Calculated properties

tetragonal Zr-Ir compound Zr2Ir (I4/mcm), +0.5% biaxial strain in the (001) plane by r2SCAN => out-of-plane strain ε_⊥ for the (001) orientation -0.370 %
cubic zinc telluride by rSCAN => m_h* (harmonic average over directions) 0.225 m_0; vs experiment: hole mass = 0.65 m_e (zincblende, 300 K)
C15 CaAl2 by PBE => near-Fermi-level density of states (DOS, window half-width ≈ 0.2 eV) 0.455 states/eV per atom
tetragonal As1 Ga6 P5 (P-4m2), +0.5% uniaxial strain along [100] by PBEsol (remark: doubtful) => average electron effective mass 0.31 m_0
monoclinic Ga1 Se1 Te1 Tl1 (C2) by MACE-MPA-0 (machine-learned potential) => volume per atom 32.1 Å³ per atom
tetragonal ordered BaHf0.5Zr0.5O3 (P4/mmm), at 3 GPa by GLLB-SC (remark: doubtful) => m_h* (harmonic average over directions) 1.325 m_0
monoclinic Cd1 Ge2 N4 Sn1 (Cm) by MACE-MPA-0+D3(BJ) (machine-learned potential) => min. optical phonon freq. at Γ (imag. as negative) -74.68 cm^-1
tetragonal TcO2 (technetium dioxide) (P42/mnm) by MACE-MPA-0 (machine-learned potential) => volume per atom 10.8 Å³ per atom
Cs3TaO8 (I-42m), +1.5% biaxial strain in the (110) plane by PET-OMat-S (machine-learned potential) => E(ε) − E(0) 0.819 meV atom⁻¹, mean biaxial stress (tension positive) 0.427 GPa
α-cesium lead tribromide, -1.6% uniaxial strain along [111] by PBE+D3(BJ) => E(ε) − E(0) 0.450 meV atom⁻¹, stress along the uniaxial loading direction (positive for tension) -0.213 GPa
tetragonal titanium chromium carbide (TiCrC2) (P4/mmm) by PBE => volumetric mass density 5.466 g cm⁻³, average nearest-neighbour interatomic distance 2.085 Å
orthorhombic ordered InP0.5As0.5 (Pca21) by PBE (remark: doubtful: the gap is so narrow that the bands may be crossed or inverted) => calculated direct band gap 0.062 eV